When Ca2Rh3P2 [C2/m, monoclinic] is calculated with r²SCAN, the elastic constant (C11) is 136 GPa, the elastic constant (C12) is 51.1 GPa, the elastic constant (C13) is 38.8 GPa, the elastic constant (C22) is 131 GPa, the elastic constant (C23) is 72.2 GPa and the elastic constant (C33) is 164 GPa.

When Zr4IrAg [P4/mmm, tetragonal] is calculated with r²SCAN, the mean Bader charge (Zr) is 0.78 e, the mean Bader charge (Ir) is -1.95 e and the mean Bader charge (Ag) is -1.17 e.

We ran r²SCAN+U shifted to the HSE06 gap on NiSeO4 [Pmn21] and found that its onset of direct absorption at 1 per μm is 5.21 eV, its computed onset above band gap is 0.52 eV, its onset of direct absorption at 10 per μm is 5.51 eV, its direct absorption at 589 nm is 0.00 per μm and its efficiency of an ideal solar cell 0.5 μm thick by direct absorption is 0.0 %.

When C14H13BrF4N2O [P-1, triclinic] is calculated with r²SCAN+rVV10, the nearest neighbours (C–Br) is 1.88 Å.

When LaCrSeO6 [P-31c] is calculated with r²SCAN+U, the largest spin moment within a sphere is 2.37 μB.

We ran r²SCAN on SrPt2P2 [P4/nmm, tetragonal] and found that its states at the Fermi level per eV per atom of its element (Sr 4d) is 0.42, its states at the Fermi level per eV per atom of its element (Pt 5d) is 0.60 and its states at the Fermi level per eV per atom of its element (P 3p) is 0.58.

When beta-GaO(OH) is calculated with r²SCAN, the distance to the next valence band is 0.15 eV.

When Li3Ce2NpS6 [C2/m, monoclinic] is calculated with r²SCAN shifted to the HSE06 gap, the refractive index at 589 nm (perpendicular to the ab plane) is 2.32, the refractive index at 589 nm (at 30° from a) is 2.61 and the refractive index at 589 nm (at 30° from b) is 2.72.

When Cu2Mg3(AsO4)3 [C2/c] is calculated with HSE06, the sizes of the largest moments within atomic spheres (Cu) is 0.75 μB.

When SrCoHf2N4 [Cmcm, orthorhombic] is calculated with HSE06, the computed band gap is 1.12 eV.

We ran r²SCAN on K2H(BH4) [Imm2, orthorhombic] and found that its electron density of states mass is 1.5 m_e, its effective density of conduction states at 300 K is 4.5e+19 per cm³, its distance to the next conduction band is 0.51 eV, its hole mass is 3.6 m_e, its hole density of states mass is 6.8 m_e and its effective density of valence states at 300 K is 4.5e+20 per cm³.

When Sr2CuAs2 [C2/m, monoclinic] is calculated with r²SCAN+rVV10, the interband ε2 (0.5 eV) is 0.27, the interband ε2 (0.75 eV) is 0.95, the interband ε2 (1 eV) is 1.9, the interband ε2 (1.25 eV) is 3.0, the interband ε2 (1.5 eV) is 4.4 and the interband ε2 (2 eV) is 13.

When Nb [Cccm] is calculated with r²SCAN, the shear modulus is 25.4 GPa, the Young's modulus is 72.7 GPa, the Poisson ratio is 0.43, the density is 8.34 g/cm³, the hydrostatic bulk modulus is 170 GPa and the universal anisotropy index is 1.2. In the lab, Nb (Im-3m) shows a Young's modulus of 103 GPa (wire) and a density of 8.5 g/cm³ (298 K, rounded value). In the lab, Nb (bcc, Im-3m) shows a shear modulus of 37.6 GPa, a Poisson's ratio of 0.397 and a bulk modulus of 168 GPa (293 K, adiabatic).

When Y2Cu2P3 [C2/m, monoclinic] is calculated with r²SCAN, the elastic constant (C46) is -7.8 GPa.

When W2Rh9Pt [P4/mmm] is calculated with r²SCAN, the unscreened plasma energy of free electrons is 5.23 eV, the least unscreened plasma energy over polarisations is 4.11 eV, the lowest plasmon is 9.60 eV, the plasmonic quality −ε1/ε2 at 633 nm is 0.39, the sunlight absorbed by an opaque piece is 27 % and the daylight through a 10 nm film is 9 %.

We ran r²SCAN on YSc2Al2 [Cmcm, orthorhombic] and found that its mean Bader charge (Al) is -1.54 e.